Simulation summary

Bi3Ga5O12 (Ia-3d, No. 230) / r2SCAN, with faces that a learned potential relaxed and DFT didn't / E_f (5 nm NP, from slabs relaxed by MLIP, not DFT) -1.663 eV per atom
CsCuSnSe3 (Cmcm, No. 63) / r2SCAN+rVV10, with faces that a learned potential relaxed and DFT didn't / E_f (5 nm NP, from slabs relaxed by MLIP, not DFT) -0.604 eV per atom